1. cubic Ba$_{6}$MgPbO$_{2}$ [Fm$\bar{3}$m, cubic], +1% biaxial strain in the (001) plane: DFT (r2SCAN) volume 34.3 Å³ per atom
2. CsGeO6Cl [P312], -0.8% uniaxial strain along [11-20]: DFT-PBEsol volume 14.6 Å³ per atom
3. PdCu [Pmmn]: hybrid DFT (HSE06) transverse speed of sound in a polycrystal 2.129 km/s, elastic Debye temperature 298.7 K
4. tetragonal lead orthogermanate [I4/mmm, tetragonal], on the lattice of Ca2GeO4: hybrid DFT (HSE06) onset of strong absorption (10 per μm) 3.514 eV, reflectance at 589 nm 18.10 %, refractive index at 589 nm 2.481, extinction coefficient at 589 nm 0.000, refractive index at 193 nm 2.739, extinction coefficient at 193 nm 0.894